Calculated properties

Crystal; System; Method; Remark; Result
pair of neutral Y and Bi atoms in vacuum; lowest state found, V(r)/(Z_1Z_2e²/4πε_0r); scalar-relativistic r2SCAN; "not checked against measurements; lacks spin-orbit coupling, which matters here"; "interatomic screening function at 1.1 Å separation 0.00466; interatomic screening function at 1.2 Å separation 0.00345; interatomic screening function at 1.3 Å separation 0.00257; interatomic screening function at 1.4 Å separation 0.00190; interatomic screening function at 1.5 Å separation 0.00140; interatomic screening function at 1.6 Å separation 0.00103"
shandite-type Sn2Ni3S2; geometry optimized at the r²SCAN level; r2SCAN + SOC + Boltzmann transport with a constant relaxation time; the same calculation in r2SCAN missed its lab check on Hall coefficients for a constant mean free path; "low-field Hall coefficient R0 for H ∥ a at T = 295 K -7.30 ×10⁻¹⁰ m³/C; weak-field ordinary Hall constant at 295 K for a c-axis field (positive if hole-like) -11.7 ×10⁻¹⁰ m³/C; ordinary Hall effect (OHE) coefficient averaged over orientations at 295 K (weak field, negative for electrons) -8.76 ×10⁻¹⁰ m³/C"
CH2CHCH2* → CH2CH* + CH2* step on the Si-terminated PtSi(011) surface, indexed with b < a < c; -; RPBE//rev-vdW-DF2; -; Ea from the adsorbed reactant 1.87 eV
(110)-oriented silicon in which every top surface atom carries one F atom; "etch step (*Si)SiF3 + *Si-F → *Si-*Si + SiF4(g) (SiF4 leaving, with a neighbour's F; once the site has reacted with 2 F2), 1.25 nm² surface cell"; HSE06-D3(BJ)//r2SCAN+rVV10 with a ωB97M-V cluster correction; "r2SCAN+rVV10 missed its lab check on barriers; a higher saddle may lie on the way; the saddle covers only a later part of the step"; activation energy 1.12 eV